crystal & space group & system & functional & remark & result \\
\hline
SrAlB$_{2}$O$_{6}$ & R-3 & pressure: 8 GPa & MN12-L & - & density of states within about 0.2 eV of the Fermi level 0.763 states/eV per atom \\
ordered Hf$_{0.75}$Ti$_{0.25}$SSe & P-3m1 & (0001) biaxial strain, ε$_{∥}$ = +1.5%, ε$_{⊥}$ = 0 & TASK & - & calculated smallest direct gap 0.636 eV \\
InB$_{3}$P$_{3}$As & Cm & pressure: 4 GPa & HSE06 & doubtful & calculated band gap 0.46 eV \\
Pb$_{2}$In$_{2}$S$_{3}$Po$_{2}$ & P-3m1 & under biaxial strain of +2.4% in the (0001) plane & r²SCAN+rVV10 & - & strain normal to the (0001) plane -2.515 % \\